Simulation summary

With r²SCAN, we obtain for Mn<sub>3</sub>Fe<sub>2</sub> [R-3m, rhombohedral] a formation energy of 0.2 eV per atom.
As measured, ZnTe0.5Se0.5 (alloy, F-43m) has a band gap of 2.12 eV. With HSE, we obtain for ordered ZnTe<sub>0.5</sub>Se<sub>0.5</sub> [I-42d, tetragonal] a computed smallest direct gap of 2.29 eV and a computed band gap including spin-orbit coupling of 2.08 eV.
With DD-RSH-CAM with spin-orbit coupling, we obtain for MoO<sub>2</sub>(NO<sub>3</sub>)<sub>2</sub> [P2<sub>1</sub>/c, monoclinic] a computed bandgap energy of 6.6 eV.
With r²SCAN, we obtain for FeNb<sub>4</sub>S<sub>8</sub> [P6<sub>3</sub>/mmc, hexagonal] a crystallographic density D<sub>x</sub> of 4.81 g/cm^3, a decomposition energy ΔE<sub>d</sub> (compound minus competing phases) of -8 meV per atom, an E<sub>coh</sub> of 5.37 eV per atom and a density of states at the Fermi energy of 0.35 per eV per atom.
With r2SCAN+U, we obtain for Cu<sub>23</sub>MgO<sub>24</sub> [P-1, triclinic] a compression modulus of 107 GPa.
With r2SCAN+rVV10, we obtain for the (100) surface of Zn<sub>2</sub>NBr [Pna2<sub>1</sub>, orthorhombic] (atoms: as cut) an ionisation potential from a semi-local functional of 5.79 eV and a semilocal EA of 3.30 eV.
With r²SCAN, we obtain for TaCu<sub>2</sub> [P6<sub>3</sub>/mmc, hexagonal] (elements: metals) a lowest energy change on exchanging the positions of two dissimilar atoms of 0.16 eV.
Measurements on CdSiP2 (I-42d) find a formation enthalpy of -108.8 kJ/mol. Calculations on CdSiP2 [I-42d] with HSE06+D3 yield a formation energy of -0.3 eV per atom.
With HSE06, as a correction to r2SCAN+rVV10, we obtain for the (001) surface of Cu<sub>2</sub>CdSiSeS<sub>3</sub> [Cm, monoclinic] a HSE06 ionization potential of 5.55 eV and an electron affinity χ of the lowest-energy surface calculated with HSE06 of 3.41 eV.
Calculations on Cu<sub>2</sub>HgGeSe<sub>3</sub>S [Cm, monoclinic] with r²SCAN yield a modulus of rigidity (G) of 25 GPa and an elastic modulus (E) of 68 GPa.
Calculations on α-Li<sub>2</sub>Te<sub>2</sub>O<sub>5</sub> with r2SCAN+D4 yield a modulus of rigidity (G) of 25 GPa and an elastic modulus (E) of 59 GPa.
Calculations on LiAlTe<sub>2</sub> [I-42d, tetragonal] with r²SCAN yield an ion-clamped dielectric constant (r²SCAN) of 5.60.
With r2SCAN+U, we obtain for La<sub>16</sub>CdNi<sub>7</sub>Ir<sub>8</sub>O<sub>48</sub> [P-1, triclinic] (remark: the magnetic order is undecided) a largest atomic magnetic moment of 1.68 μB, a saturation magnetic polarisation J<sub>s</sub> of 0.00 T and an energy advantage of parallel spin alignment over the best alternative arrangement of -7 meV per magnetic atom.
Calculations on the (001) surface of BaCu3O4 [Cmmm] with r²SCAN yield an E<sub>ad</sub> of H using r²SCAN of -0.44 eV.
Calculations on Y<sub>17</sub>Zr<sub>6</sub>VO<sub>36</sub> [P1, triclinic] with r²SCAN (remark: the magnetic order is undecided) yield a magnetization M of 0.0 Bohr magnetons per atom.
Calculations on the (001) surface of chalcopyrite ZnSnP2 [I-42d] with r2SCAN+rVV10 (remark: may be polar) yield an E<sub>surf</sub> of 1.2 J/m².